Simulation summary

Within r2SCAN with HSE06 band edges, the point defect Sb_Ge in Be2GeSiP4 (I-4, tetragonal) (optimal growth conditions for forming the defect) is found to have a formation energy E_f of the defect with charge +1 for a Fermi level at the top of the valence band of 0.35 eV and a formation energy E_f of the defect with charge 0 for a Fermi level at the top of the valence band of 1.86 eV.

The point defect F_S in In6S7 (P21/m, monoclinic) (Wyckoff 2e, fractional coordinates (0.83, 0.25, 0.97), defect formation energy minimized over allowed chemical potentials) was studied in r2SCAN with HSE06 band edges, where its formation energy E_f of the defect with charge +1 for a Fermi level at the top of the valence band equals 0.15 eV, its formation energy E_f of the defect with charge 0 for a Fermi level at the top of the valence band equals 0.95 eV and its formation energy E_f of the defect with charge -1 for a Fermi level at the top of the valence band equals 1.86 eV.

The point defect C_Sb in Cd2Sn2SbP3 (C2, monoclinic) (optimal growth conditions for forming the defect) was studied in r2SCAN+rVV10 with HSE06 band edges, where its formation energy E_f of the defect with charge 0 for a Fermi level at the top of the valence band equals 3.20 eV and its formation energy E_f of the defect with charge -1 for a Fermi level at the top of the valence band equals 3.22 eV.

Within r2SCAN with HSE06 band edges, the point defect Va_Zr in ZrSi2O6 (C2/c, monoclinic) (optimal growth conditions for forming the defect) (remark: further charges may be stable) is found to have a formation energy E_f of the defect with charge +1 for a Fermi level at the top of the valence band of 5.92 eV, a formation energy E_f of the defect with charge 0 for a Fermi level at the top of the valence band of 7.42 eV, a formation energy E_f of the defect with charge -1 for a Fermi level at the top of the valence band of 9.76 eV, a formation energy E_f of the defect with charge -2 for a Fermi level at the top of the valence band of 12.59 eV, a formation energy E_f of the defect with charge -3 for a Fermi level at the top of the valence band of 16.15 eV and a formation energy E_f of the defect with charge -4 for a Fermi level at the top of the valence band of 20.22 eV.